First-principles data

HSE06 run on tetragonal Ag2CdSiSe4 (space group I-42m, #121) finished: cell volume per atom = 25.9 Å3/atom